{"formula": "Ga2La2Ge", "sg": "Cmcm", "xc": "r2SCAN", "states at the Fermi level per eV per atom of its element (La 5d)": 0.60, "states at the Fermi level per eV per atom of its element (La 4f)": 0.053, "states at the Fermi level per eV per atom of its element (Ga 4s)": 0.010, "states at the Fermi level per eV per atom of its element (Ga 4p)": 0.23, "states at the Fermi level per eV per atom of its element (Ge 4s)": 0.005, "states at the Fermi level per eV per atom of its element (Ge 4p)": 0.11}
{"formula": "Sc6AgS4", "sg": "Cmcm", "xc": "r2SCAN", "states at the Fermi level per eV per atom of its element (Ag 4d)": 0.078, "states at the Fermi level per eV per atom of its element (Sc 3d)": 0.83, "states at the Fermi level per eV per atom of its element (S 3p)": 0.059}
{"formula": "InNb4C3", "sg": "P63/mmc", "xc": "r2SCAN", "states at the Fermi level per eV per atom of its element (Nb 4d)": 0.46, "states at the Fermi level per eV per atom of its element (In 5s)": 0.027, "states at the Fermi level per eV per atom of its element (In 5p)": 0.12, "states at the Fermi level per eV per atom of its element (C 2p)": 0.064}
{"formula": "Sn2Pd3Sc2", "sg": "R3m", "xc": "r2SCAN", "states at the Fermi level per eV per atom of its element (Sc 3d)": 0.84, "states at the Fermi level per eV per atom of its element (Pd 4d)": 0.39, "states at the Fermi level per eV per atom of its element (Sn 5s)": 0.028, "states at the Fermi level per eV per atom of its element (Sn 5p)": 0.75}
{"formula": "La4As3Se", "sg": "Pmmm", "xc": "r2SCAN+rVV10", "states at the Fermi level per eV per atom of its element (La 5d)": 0.40, "states at the Fermi level per eV per atom of its element (La 4f)": 0.058, "states at the Fermi level per eV per atom of its element (As 4s)": 0.001, "states at the Fermi level per eV per atom of its element (As 4p)": 0.067, "states at the Fermi level per eV per atom of its element (Se 4p)": 0.038}
{"formula": "Ni3Se4 (trinickel tetraselenide)", "sg": "P-1", "xc": "r2SCAN", "states at the Fermi level per eV per atom of its element (Ni 3d)": 0.38, "states at the Fermi level per eV per atom of its element (Se 4p)": 0.32}
{"formula": "Cu4AgF8", "sg": "C2/m", "xc": "r2SCAN+U", "states at the Fermi level per eV per atom of its element (Ag 4d)": 0.056, "states at the Fermi level per eV per atom of its element (Cu 3d)": 2.36, "states at the Fermi level per eV per atom of its element (F 2p)": 0.23}
{"formula": "Sn4Au3Ba2Ge", "sg": "P-4m2", "xc": "r2SCAN", "states at the Fermi level per eV per atom of its element (Ba 5d)": 0.42, "states at the Fermi level per eV per atom of its element (Au 5d)": 0.13, "states at the Fermi level per eV per atom of its element (Sn 5s)": 0.070, "states at the Fermi level per eV per atom of its element (Sn 5p)": 0.54, "states at the Fermi level per eV per atom of its element (Ge 4s)": 0.049, "states at the Fermi level per eV per atom of its element (Ge 4p)": 0.31}